formula & space group & case & theory & work function [eV] \\
\hline
thallium nickelate (TlNiO3) & No. 62 & (001) surface & r2SCAN & 6.07 \\
HgIr2Se4 & No. 10 & (001) surface & r2SCAN & 5.26 \\
Mg2Ag3Ga & No. 65 & (121) surface & r2SCAN & 4.23 \\
Hf4O5 & No. 87 & (321) surface & r2SCAN & 3.97 \\
Nb2Re & I4/mmm & (110) surface & r2SCAN & 4.43 \\
SbTe3 & P-3m1 & (21-30) surface & r2SCAN+rVV10 & 4.84 \\
trirutile Ta2VO6 & - & (110) surface & r2SCAN+rVV10 & 4.25 \\
VFeSn & No. 216 & (110) surface & r2SCAN & 4.54 \\
Ru2B & P63/mmc & (20-21) surface & r2SCAN & 4.91 \\
ScNi3 & R-3m & (10-14) surface & r2SCAN & 3.54 \\
ThRuGaH2 & No. 194 & (0001) surface & r2SCAN & 2.38 \\
Sc3CoSb2 & Pnma & (201) surface & r2SCAN & 3.77 \\
Ti6C5F & No. 164 & (0001) surface & r2SCAN & 4.12 \\
Y7Ga16Sb & No. 191 & (11-22) surface & r2SCAN & 4.04 \\
WPtSi4 & No. 64 & (100) surface & r2SCAN & 4.41 \\
Ti4PtAuC3 & No. 11 & (001) surface & r2SCAN & 4.07 \\